Computed values

Calculations on CoAgCs2I6 (P-3m1, no. 164) with SevenNet-l3i5+D3(BJ) (machine-learned potential) yield a formation energy from the elements of -0.95 eV atom⁻¹. With DFT-r2SCAN, we obtain for IrK2O4 (C2/m, no. 12) a formation energy from the elements of -1.28 eV atom⁻¹. Calculations on Al2GaC (P6_3/mmc, no. 194) with MACE-MPA-0 (machine-learned potential) yield a formation energy from the elements of -0.02 eV atom⁻¹. Calculations on GaIn3Sb4 (Amm2, no. 38) with DFT-PBEsol yield a formation energy from the elements of 0.00 eV atom⁻¹. With DFT-r2SCAN, we obtain for Si2CSn (Ama2, no. 40) a formation energy from the elements of 0.48 eV atom⁻¹. Calculations on Au5Cu4Ga2 (C2/m) with GAM (remark: doubtful: it includes the strain energy of another functional's geometry) yield a formation energy from the elements of -0.07 eV atom⁻¹. Calculations on GaIrRuV (F-43m, no. 216) with DFT-r2SCAN yield a formation energy from the elements of -0.53 eV atom⁻¹. With MACE-MPA-0 (machine-learned potential), we obtain for BaIrS2 (Cmcm) a formation energy from the elements of -1.03 eV atom⁻¹. Calculations on NbTa3Hf4N4 (I4mm, no. 107) with DFT-PBEsol yield a formation energy from the elements of -1.21 eV atom⁻¹. Calculations on Rh2LaSbAs (P4/nmm, no. 129) with DFT (LDA) (remark: doubtful: it includes the strain energy of another functional's geometry) yield a formation energy from the elements of -0.94 eV atom⁻¹. Calculations on SnSr2S3 (C2/c, no. 15) with PET-MAD-S 1.6 (machine-learned potential) yield a formation energy from the elements of -1.81 eV atom⁻¹. With DFT-HSE06, we obtain for In3Ag2RhLa3 (P-62m, no. 189) (remark: doubtful: it includes the strain energy of another functional's geometry) a formation energy from the elements of -0.61 eV atom⁻¹.